[r2SCAN] Ag (Fm-3m), under (111)[-1-12] shear, all other stress components relaxed (remark: past the first instability in r2SCAN): normal strain ε_n across the shear plane at γ = 14% = 2.0 %, normal strain ε_n across the shear plane at γ = 17.5% = 3.2 %, normal strain ε_n across the shear plane at γ = 21% = 4.5 %, normal strain ε_n across the shear plane at γ = 24.5% = 6.0 %, normal strain ε_n across the shear plane at γ = 28% = 7.3 %, normal strain ε_n across the shear plane at γ = 31.5% = 8.7 %
[r2SCAN+rVV10] bare monoclinic ZrO2(-111), C atom (in C3H9Si; bonded to 3 H and Si; one of 3 alike) of reacted SiMe3F (split into C3H9Si (on O) and F (on Zr)), coverage 0.75 per nm² (remark: other products may be lower): length of the C–H bond = 1.09 Å, length of the C–Si bond = 1.87 Å, height z (z = 0 at the top heavy atom of the adsorbate-free surface) = 1.9 Å
[ωB97M-V//ωB97X-D3(BJ)] homogeneous gas-phase protolytic reaction between TaCl5 and CH3SH producing Ta(CH3S)Cl4 and HCl: Eckart transmission coefficient for the highest-energy transition state at 100 °C = 1.1, Eckart transmission coefficient for the highest-energy transition state at 200 °C = 1, Eckart transmission coefficient for the highest-energy transition state at 300 °C = 1, Eckart transmission coefficient for the highest-energy transition state at 400 °C = 1
[RPBE on r2SCAN geometries] Bi-for-Mo substitution in amorphous MoN, sample mean, one value per site (remark: not checked against measurements; a learned potential made the glass; only 1 site gave a value; sites were chosen for an easy hop of the host's atom): excess activation energy of vacancy-mediated hopping over Mo's own (hop barrier difference less vacancy binding) = -2.97 eV
[PBEsol on HSE06 geometries] zinc-blende InP (F-43m), P on In's site next to P on In's site, charge -1, spin 1/2, about C1 symmetry, nucleus: In with 4 P at 2.54 to 2.66 Å, 4.39 Å from the atom with the most spin (remark: this charge is never the stable one): net spin within the atom's Voronoi cell = 0.038 electrons
[ωB97X-D3(BJ)] saddle point for the gas-phase Nb(OH)F4 + H2O → Nb(OH)2F3 + HF protonolysis reaction, reaction path with spin multiplicity 1: breaking Nb–F bond length = 2.31 Å, Mayer bond order of the scissile niobium–fluorine bond = 0.34, breaking H–O bond length = 1.39 Å, Mayer bond order of the scissile hydrogen–oxygen bond = 0.28, Nb···O separation in the nascent bond = 2.03 Å, Mayer bond order (MBO) of the Nb–O bond being formed = 0.75
[G0W0@ωB97X-D3(BJ)//ωB97X-D3(BJ)] gaseous TeH(OSiMe3), name: hydrido(trimethylsiloxo)tellurium (remark: not checked against measurements): binding energy of occupied level 2 counted down from the HOMO, degenerate levels counted once = 10.4 eV, binding energy of occupied level 3 counted down from the HOMO, degenerate levels counted once = 10.7 eV, binding energy of occupied level 4 counted down from the HOMO, degenerate levels counted once = 11.5 eV, binding energy of occupied level 5 counted down from the HOMO, degenerate levels counted once = 12.7 eV, binding energy of occupied level 6 counted down from the HOMO, degenerate levels counted once = 12.8 eV, binding energy of occupied level 7 counted down from the HOMO, degenerate levels counted once = 13.5 eV
[DD-r2SCAN] α-Al2O3, Te_O defect, μ_tot(q = -1) = 1 μB, μ_tot(q = -2) = 0 μB (remark: one charge is never the lowest (negative U)): generalized coordinate change ΔQ, charge states -1/-2 = 1.80 amu^½ Å, maximum atomic displacement between charge states -1 and -2 = 0.17 Å
[RPBE] Ni replacing Sc at the coincidence interface of Al3Sc(111) with O-terminated α-quartz SiO2(0001), solute coverage 1 atom per 0.87 nm², 3:4 coincidence cell, 30° rotation, SiO2 strained 1.7% and 1.7% (remark: not checked against measurements; an idealized interface, with no sites tried inside the SiO2; the partner has distorted; a lower structure may exist; the solute relaxes over 1 Å off that site): lowest segregation energy, referenced to a substitutional site in bulk Al3Sc (negative values favour segregation) = -0.91 eV
[rev-vdW-DF2] hydroxylated monoclinic HfO2(-111) with terminal and bridging OH densities of 2.3 and 2.3 nm⁻² respectively, band of the bend of OH bonded to two Hf (the highest in wavenumber of 4 such; one mode per cell) at the reacting site after the step O-HfCl3* + H2O → O-HfCl2(OH)* + HCl (earlier: HfCl4 binds at O-H and loses Cl as HCl), slab model with a cell area of 1.3 nm² (remark: not checked against measurements; the product may have lower forms): IR intensity per cell from the dynamic dipole normal to the surface = 53 km/mol
[binary-encounter-Bethe (BEB) theory on G0W0 levels//ωB97X-D3(BJ)] gaseous SiF, name: fluorosilylidyne radical (remark: not checked against measurements): electron impact energy at maximum σ_ion = 69 eV
[r2SCAN] wurtzite GaN (P63mc), Cd on Ga's site next to Mg on Ga's site, net spin 1 μB at charge -1 and 0 μB at charge -2 (remark: the pair isn't bound at some charges; such values missed their lab check): E_rel (q = -1, from the q = -2 geometry) = 0.27 eV, S (q = -1, from the q = -2 geometry) = 5.9, effective vibrational energy ħΩ of the charge -1 state along the -1/-2 configuration coordinate = 30 meV, E_rel (q = -2, from the q = -1 geometry) = 0.35 eV, S (q = -2, from the q = -1 geometry) = 7.3, effective vibrational energy ħΩ of the charge -2 state along the -1/-2 configuration coordinate = 36 meV
[rev-vdW-DF2//r2SCAN+rVV10] bulk Ni (Fm-3m), etch reaction Ni(s) + Hhfac(g) → Ni(hfac)(g) + 0.5 H2(g) (remark: only r2SCAN+rVV10 has a lab check's verdict): energy change of the overall reaction per etched atom = 2.32 eV
[r2SCAN] amorphous In-Ga-Zn oxide (In:Ga:Zn = 2:3:1), O atom (bonded to 2 Ga and 1 Zn; 3.10 Å from the defect) at an O vacancy (charge +2; the missing O was bonded to 1 In and 2 Ga; nearest metals Ga at 2.3 Å, Ga at 2.4 Å, In at 2.6 Å, Zn at 2.8 Å and Ga at 3.1 Å) (remark: such values missed their lab check; a learned potential made the glass; includes a lasting rearrangement of the glass; the sign means little, as η is near 1): ¹⁷O C_Q = -4.11 MHz, EFG asymmetry parameter η = 0.99
[r2SCAN+rVV10] W/o-Hf0.5Zr0.5O2/W stack in short circuit ((001)-oriented Pca2_1 film, (110)-oriented metal), 8 cation planes thick, ordered alloy, bcc W strained to fit the film, abrupt single-domain model, polarization counted from cubic fluorite, with Ru in place of the metal of the electrode's first plane at its top interface, polarized toward the top interface, planes counted from the interface that the polarization points away from (remark: not checked against measurements; an electrode reconstructed): PDOS of cation plane 1 at the Fermi level = 0.093 per eV per cation, PDOS of cation plane 2 at the Fermi level = 0.0049 per eV per cation, PDOS of cation plane 3 at the Fermi level = 0.00023 per eV per cation, PDOS of cation plane 4 at the Fermi level = 2e-05 per eV per cation, PDOS of cation plane 5 at the Fermi level = 3.9e-05 per eV per cation, PDOS of cation plane 6 at the Fermi level = 0.00058 per eV per cation
[optB88-vdW] WSe2 (P63/mmc), polytype 2H, shear plane (10-10), shear direction [-12-10], other σ_ij = 0: shear stress (true) at 1.4% applied shear strain = 1.00 GPa, shear stress (true) at 3.5% applied shear strain = 2.45 GPa, shear stress (true) at 7% applied shear strain = 4.70 GPa, shear stress (true) at 10.5% applied shear strain = 6.56 GPa, shear stress (true) at 14% applied shear strain = 7.98 GPa, shear stress (true) at 17.5% applied shear strain = 8.75 GPa
[RPBE//r2SCAN+rVV10] bare bixbyite-type Y2O3(111), reaction YCl3(py)* + pyridine(g) → YCl3(py)2* (py = pyridine) at a top Y atom (originally bonded to 5 O), in-plane supercell area: 1.94 nm2 (remark: not checked against measurements; a state may be metastable): reaction energy of the ligand's uptake = 0.37 eV
[rev-vdW-DF2//r2SCAN+rVV10] (101) surface of α-cristobalite SiO2 with 4.9 Q³ silanols per nm², reaction O-TaCl2(OH)2* + H2O → O-TaCl(OH)3* + HCl (co-reactant's ligand exchange; following O-H* + TaCl5 → O-TaCl4* + HCl and then O-TaCl4* + H2O → O-TaCl3(OH)* + HCl and then O-TaCl3(OH)* + H2O → O-TaCl2(OH)2* + HCl; the grafted Ta is bonded to one O and one OH of the surface), computational cell spanning 1.63 nm^2 (remark: not checked against measurements): reactant adsorption energy (negative if bound) = -0.79 eV, final-state energy with the by-product desorbed, referenced to the isolated reactants = 0.59 eV, energy of reaction ΔE_r at the most favourable site studied (reactants and products both separated) = 0.12 eV, relative energy of the adsorbed product state before desorption (separated reactants = 0) = 0.04 eV, desorption energy of the gas-phase product = 0.55 eV
[r2SCAN ΔSCF on r2SCAN+rVV10 geometries] rutile SnO2(110) bearing terminal and bridging OH at 4.7 and 4.7 nm⁻² respectively, C atom (in C2F3O2; bonded to 2 O and C) of the adsorbed product of the step OH* + CF3COOH → O2CCF3* + H2O, areal coverage of 0.78 per square nanometer (remark: its lab check passed, but had no case like this; the product may have lower forms; less sure, as electrons probably drifted into a level that the hole pulls down): BE(C 1s) relative to E_vac of the surface prior to adsorption (single-line experimental calibration) = 294.29 eV
[r2SCAN] zinc-blende GaP (F-43m), Cu on Ga's site, net spin 1 μB at charge -1 and 0 μB at charge -2: generalized coordinate change ΔQ, charge states -1/-2 = 1.44 amu^½ Å, maximum atomic displacement between charge states -1 and -2 = 0.06 Å
[optB88-vdW//rev-vdW-DF2] surface reaction SiHCl3_ad → SiHCl2_ad + Cl_ad on Si-terminated Mo3Si(110) in the presence of 14.8 coadsorbed F per nm², periodic surface cell of 1.35 square nanometres (remark: the same calculation in rev-vdW-DF2 missed its lab check on clean surfaces' barriers; the surface itself rearranges; the layer rearranges into a lower form than its reference; the layer has a lower arrangement that the search missed; the barrier may be too high, as the path starts above the reactants' lowest state; counts from the reactant's rearranged layer; the top may be too high, as its layer is in a higher form than the reactant's; may include a further rebuilding of the surface; a lower path may have been missed): activation energy (E_a) relative to the adsorbed reactant state = 3.70 eV
[HSE06] HfZrO4 (Pc), C on O's site next to Y on Zr's site, polar orthorhombic phase, Hf and Zr in alternate (001) planes, charge +2, spin 1/2, on the O site with 2 Hf and 2 Zr at a mean 2.19 Å, about C1 symmetry, nucleus: O with 1 Zr at 2.09 Å, 2 Hf at 2.11 to 2.29 Å and 1 Y at 2.35 Å, 2.77 Å from the atom with the most spin: principal component of A(¹⁷O) with the smallest absolute value = -8.71 MHz, ¹⁷O principal hyperfine coupling constant (middle by magnitude) = -8.96 MHz, ¹⁷O A-tensor eigenvalue of largest magnitude = -23.6 MHz, core-polarization contribution to the ¹⁷O isotropic hyperfine coupling constant = 3.62 MHz
[rev-vdW-DF2] subsurface interstitial F under the Si-terminated C49-TiSi2(021) surface, axes a < c < b, the most weakly bound atom of an adsorbed layer of 9.8 F atoms/nm² (8 per cell), with the others left on the surface, most stable site up to 2.37 Å deep (remark: the real surface would probably be partly covered by its own adatoms; a host atom moved far off its site; metastable, as a structure with a displaced host atom lies lower): wavenumber ν̃ of the lowest of three localised fluorine vibrations in a static lattice = 221 cm⁻¹, vibrational wavenumber of F in the frozen host (intermediate mode of three) = 280 cm⁻¹, ν_max(F) (highest of 3 modes, fixed host) = 357 cm⁻¹
[r2SCAN] a-In–Ga–Zn–O with cation ratio In:Ga:Zn = 5:1:6, O atom (bonded to 2 In, 1 Ga and 1 Zn at 1.84 to 2.33 Å), quenched sample no. 5, free of defects (remark: such values missed their lab check; a learned potential made the glass): ¹⁷O C_Q = 3.79 MHz, EFG asymmetry parameter η = 0.20